Task: estimate the DFT (r2SCAN) result for Ge incorporated on the C sublattice (Ge_C) (site 1 of 2) in trigonal Ta5Nb5C2N3 (P3m1, trigonal) (x_Ge = 25%).
Answer: mean density of states in a window of roughly ±0.4 eV centred on E_F 0.436 states/eV per atom